First-principles data

compound & symmetry & system & experiment & method & result \\
\hline
Fe$_3$Pt & No. 166 & - & - & r2SCAN & mass density 11.52 g/cm³; atomization energy per atom 5.07 eV atom⁻¹; N(E$_F$) 0.51 per eV per atom \\
BaNiSi & P4/nmm & - & - & r²SCAN+rVV10 & mass density 4.68 g/cm³; decomposition energy ΔE$_d$ (compound minus competing phases) 16 meV atom⁻¹; atomization energy per atom 4.50 eV atom⁻¹; N(E$_F$) 0.52 per eV per atom \\
Cs2Ba2U2O9 & P-3m1 & - & - & r2SCAN & mass density 6.88 g/cm³; decomposition energy ΔE$_d$ (compound minus competing phases) 42 meV atom⁻¹; atomization energy per atom 5.88 eV atom⁻¹ \\
KFe$_2$Mo$_2$O$_{10}$H$_3$ & No. 12 & - & - & r²SCAN+U & mass density 3.76 g/cm³; decomposition energy ΔE$_d$ (compound minus competing phases) 14 meV atom⁻¹ \\
KBiO$_2$ & No. 13 & - & - & r2SCAN & mass density 6.21 g/cm³; decomposition energy ΔE$_d$ (compound minus competing phases) 65 meV atom⁻¹; atomization energy per atom 3.63 eV atom⁻¹ \\
GdPaPt$_2$ & No. 59 & - & - & r2SCAN & mass density 14.80 g/cm³; decomposition energy ΔE$_d$ (compound minus competing phases) 163 meV atom⁻¹; atomization energy per atom 6.43 eV atom⁻¹; N(E$_F$) 0.91 per eV per atom \\
low quartz (silicon dioxide) & - & - & density 2.65 g/cm³ (β-quartz (low-temperature form, trigonal), 293 K), cohesive energy 6.3861 eV per atom (α-quartz, 0 K) & r2SCAN & mass density 2.63 g/cm³; atomization energy per atom 6.47 eV atom⁻¹ \\
Lu$_2$Fe$_3$Co & No. 53 & - & - & r2SCAN & mass density 10.33 g/cm³; decomposition energy ΔE$_d$ (compound minus competing phases) -31 meV atom⁻¹; atomization energy per atom 4.72 eV atom⁻¹; N(E$_F$) 0.30 per eV per atom \\
Cs2PtH6 & Fm-3m & - & - & r2SCAN & mass density 4.29 g/cm³; decomposition energy ΔE$_d$ (compound minus competing phases) -97 meV atom⁻¹; atomization energy per atom 2.82 eV atom⁻¹ \\
LiB & P63/mmc & - & - & r2SCAN & mass density 1.36 g/cm³; decomposition energy ΔE$_d$ (compound minus competing phases) 31 meV atom⁻¹; atomization energy per atom 4.09 eV atom⁻¹; N(E$_F$) 0.17 per eV per atom \\
CaMn$_2$N$_2$ & No. 71 & - & - & r2SCAN & mass density 4.46 g/cm³; atomization energy per atom 4.42 eV atom⁻¹ \\
Na$_3$BiSnO$_5$ & No. 12 & - & - & r2SCAN & mass density 5.84 g/cm³; decomposition energy ΔE$_d$ (compound minus competing phases) 40 meV atom⁻¹; atomization energy per atom 4.00 eV atom⁻¹ \\
fluorite-type nickel disilicide & - & - & density 4.83 g/cm³ & PBE & mass density 4.72 g/cm³; decomposition energy ΔE$_d$ (compound minus competing phases) -19 meV atom⁻¹; atomization energy per atom 4.98 eV atom⁻¹; N(E$_F$) 0.30 per eV per atom \\
FrBaSb & P4/nmm & - & - & r²SCAN+rVV10 & mass density 5.10 g/cm³; decomposition energy ΔE$_d$ (compound minus competing phases) 41 meV atom⁻¹ \\
Co2Si5O12 & I222 & - & - & r²SCAN+U & mass density 2.79 g/cm³; decomposition energy ΔE$_d$ (compound minus competing phases) 39 meV atom⁻¹ \\
EuReB4 & Cmmm & - & - & r2SCAN & mass density 9.88 g/cm³; atomization energy per atom 6.22 eV atom⁻¹; N(E$_F$) 0.38 per eV per atom \\
K$_5$Na$_2$O$_2$F$_3$ & No. 139 & - & - & r2SCAN & mass density 2.54 g/cm³; atomization energy per atom 3.29 eV atom⁻¹ \\
LuNi$_4$Al$_8$ & No. 139 & - & - & r2SCAN & mass density 5.73 g/cm³; atomization energy per atom 4.59 eV atom⁻¹; N(E$_F$) 0.32 per eV per atom \\
RbPt$_2$O$_3$ & No. 166 & - & - & PBE & mass density 7.68 g/cm³; decomposition energy ΔE$_d$ (compound minus competing phases) 8 meV atom⁻¹; atomization energy per atom 4.27 eV atom⁻¹ \\
Ta4SbAs3 & C2 & no spin & - & r2SCAN & mass density 12.13 g/cm³; atomization energy per atom 5.79 eV atom⁻¹; N(E$_F$) 0.10 per eV per atom \\
Sc$_2$PtAl$_3$ & No. 166 & - & - & r2SCAN & mass density 5.87 g/cm³; atomization energy per atom 4.96 eV atom⁻¹; N(E$_F$) 0.666 per eV per atom \\
zinc hydroxyfluoride (Zn(OH)F) & No. 186 & - & - & r²SCAN+rVV10 & mass density 4.22 g/cm³; atomization energy per atom 3.76 eV atom⁻¹ \\
LiLaFeTe$_3$ & No. 63 & - & - & r2SCAN & mass density 6.15 g/cm³; decomposition energy ΔE$_d$ (compound minus competing phases) 135 meV atom⁻¹; atomization energy per atom 3.83 eV atom⁻¹ \\
BaFe$_2$N$_2$ & No. 72 & - & - & r2SCAN & mass density 5.15 g/cm³; atomization energy per atom 4.63 eV atom⁻¹ \\